Computed values

formula	symmetry	system	theory	energy relative to the unstrained cell [meV/atom]	uniaxial stress, positive in tension [GPa]
SnZnCdO4	Pmma, #51	uniaxially strained by -2% along [001]	PBEsol	1.931	-2.234